Computed values

4H-silicon carbide, complex of vanadium at the Si position and a C vacancy, h site of C, k site of Si, net magnetization 1 μB in the +2 charge state and 2 μB in the +1 charge state, +1 charge state in a metastable structure by r2SCAN (remark: such barriers missed their lab check, and real ones can be far lower) -> classical thermal barrier for hole capture from the 1D configuration-coordinate model, starting charge state +1 0.02 eV, nonradiative hole capture barrier in the Marcus approximation, charge state +1 before capture 0.02 eV
zinc-blende gallium arsenide [F$\bar{4}$3m], vacancy-H pair (V$_{\mathrm{As}}$–H$_{\mathrm{i}}$), total magnetization (μB): 1 for q = +1, 0 for q = 0 by DD-r2SCAN (remark: one charge is never the lowest (negative U); one vibration describes it poorly; such barriers missed their lab check, and real ones can be far lower) -> classical electron trapping barrier from configuration-coordinate potential energy curves, defect charge +1 before capture 0.14 eV
β-gallium oxide, Zn at the Ga position (Zn$_{\mathrm{Ga}}$), at the Ga site with 4 O neighbors (average distance 1.84 Å), spin moment 1 μB in the 0 charge state and 0 μB in the -1 charge state, with the -1 charge state in a metastable structure by DD-r2SCAN (remark: such barriers missed their lab check, and real ones can be far lower) -> classical electron trapping barrier from configuration-coordinate potential energy curves, defect charge 0 before capture 0.89 eV, activation barrier for capture of an electron at charge 0, Marcus model 1.07 eV
β-Si3N4 [P63/m], C on Si's site next to Hf on Si's site, net spin 0 μB at charge -2 and 1 μB at charge -3 by DD-r2SCAN (remark: it has rearranged away from the named sites; from an extrapolated curve; such barriers missed their lab check, and real ones can be far lower) -> classical electron trapping barrier from configuration-coordinate potential energy curves, defect charge -2 before capture 0.26 eV